Computed values

* the reaction RhCl(PF3)2* + B* → Rh(PF3)2* + BCl* on Rh(111) precovered with 23.5 B per nm², 1.57 nm² cell: rev-vdW-DF2 (remark: this method missed its lab check on clean surfaces' barriers; the surface itself rearranges; a bond is so stretched that an adsorbate may be little more than its pieces; the layer rearranges into a higher form than its reference, and a lower one may exist; it may split as it lands; the layer has a lower arrangement that the search missed; the barrier may be far too high, as the path may not begin at the reactant's lowest pose; the search may have missed a lower arrangement of the layer) transition-state energy relative to the separately adsorbed reactants 1.33 eV